Calculated properties

At the PBEsol ΔSCF on r²SCAN+rVV10 geometries level, a surface W atom (bonded to 10 W, and to Al of the adsorbate; level with the adsorbate-free surface's top heavy atom; W-W 2.69 to 3.19 Å, W-adsorbate Al 3.19 Å) beside the adsorbed product of the step AlMe3 → AlMe2* + Me* on bare W(110) (coverage 0.88 per nm²) (remark: its lab check passed, but had no case like this; the product may have lower forms) shows a binding energy of the W 4f7/2 photoemission line (zero at the Fermi level, calibrated using one measured line) of 31.25 eV and a ΔEB(W 4f7/2) relative to the substrate line of -0.14 eV.